DFT results

At the DFT (r2SCAN) level, a Sn dopant on a Ge site (Sn_{Ge}) in tetragonal lanthanum palladium germanide (LaPd4Ge2) [P4_2/mnm] (1 in 8) shows a DOS within ~0.4 eV of E_F of 0.522 states/eV per atom.
According to DFT (r2SCAN), monoclinic Ba-Pd-Ag compound Ba3Pd2Ag7 [C2/m] has a DOS within ~0.4 eV of E_F of 0.440 states/eV per atom.